- Hf2ZrBa3O9 (#123), at p = 3 GPa: optB88-vdW electron effective mass 0.50 m_e
- WV2O8 (#1), ordered P1 structure with 75% unlike-atom pairs: PBEsol electron effective mass 1.15 m_e
- Nb2MoO8 (Cmm2), on the lattice of V2MoO8: r2SCAN electron effective mass 0.91 m_e
- delafossite silver aluminium oxide (#166), -1.5% strain applied along the [11-20] axis: HLE16 electron effective mass 0.48 m_e
- Cd3PbS4 (#6), +0.75% biaxial strain parallel to (001): TM (remark: doubtful: it relaxed to a cell whose proportions differ from the given one's by over 8%) electron effective mass 0.36 m_e
- HgAg2SiS3Se (#8): PBEsol electron effective mass 0.12 m_e
- SrCaSnGeSe4 (P1): PBEsol (remark: doubtful: it relaxed to a cell whose proportions differ from the given one's by over 8%) electron effective mass 0.30 m_e
- CsK5As2 (P3m1): SCAN+rVV10 electron effective mass 0.16 m_e
- Li2SiSO6 (#146): r2SCAN electron effective mass 0.99 m_e
- Cd6MgS7 (#160), +0.75% biaxial strain parallel to (0001): r2SCAN electron effective mass 0.18 m_e
- Bi4SnS7 (#8): GLLB-SC electron effective mass 0.31 m_e
- RuO4 (C2/c), -1% biaxial strain in the (100) plane: vdW-DF electron effective mass 2.39 m_e